We ran MACE-MPA-0 (machine-learned potential) on orthorhombic Zn3Hg2Se4Te [#44] and found that its G_VRH is 17.79 GPa, its modulus of elasticity (Hill average) is 47.35 GPa, its polycrystalline Poisson's ratio ν (Hill average) is 0.331, its polycrystalline longitudinal elastic wave velocity v_l is 3.350 km s⁻¹, its transverse elastic wave velocity in the polycrystal is 1.685 km s⁻¹ and its Debye temperature derived from elastic moduli is 186.2 K.
When rhombohedral Ti3Zr2Hf2N7 [#160] is calculated with DFT (LDA), the near-Fermi-level density of states (DOS, window half-width ≈ 0.4 eV) is 0.363 states/eV per atom.
We ran SevenNet-0 (machine-learned potential) on Pt incorporated on the Cu sublattice (PtCu) in orthorhombic Cu3Nb4 [#65] (1/12 substitution) and found that its substitution energy is -1.49 eV.
When tetragonal Cs2GeCl4Br2 [#139] is calculated with DFT-HSE06, the cell parameter a is 7.609 Å, the c-axis length is 10.48 Å, the density is 3.504 g cm⁻³, the average nearest-neighbour interatomic distance is 2.672 Å and the minimum atomic pair distance r_min is 2.309 Å.
When tetragonal CuRu4Zr5 [#123] is calculated with BEEF-vdW (remark: doubtful: it includes the strain energy of another functional's geometry), the formation energy per atom is -0.56 eV per atom.
When a (010)-oriented surface of orthorhombic SnZnKCs [#40] (slab thickness = 12.3 Å) is calculated with DFT (LDA) (remark: doubtful: it includes the strain energy of another functional's geometry), the surface energy is 0.42 J/m^2.
We ran DFT-r2SCAN on tetragonal NbTl2RbSe4 [#121] and found that its mean atomic volume is 32.9 Å3/atom.
When a (110)-oriented surface of tetragonal In5AgMg4 [#123] (slab thickness = 6.8 Å) is calculated with PET-MAD-S 1.6 (machine-learned potential), the surface energy is 0.61 J/m^2.